First-principles data

| formula | space group | system | method | density of states within about 0.4 eV of the Fermi level [states/eV per atom] |
|---|---|---|---|---|
| Y$_{5}$Ge$_{3}$ | #69 | In$_{\mathrm{Ge}}$ (9-fold site), 1 in 12 | HSE06 | 0.690 |